With r2SCAN, we obtain for orthorhombic In5NP3As (Imm2) (remark: doubtful: the gap is so narrow that the bands may be inverted) an electron effective mass of 0.03 m_e.

With PET-OMat-S (machine-learned potential), we obtain for KIrSe2 (R3m) (remark: without LO-TO splitting) a highest zone-center phonon of 210 cm-1.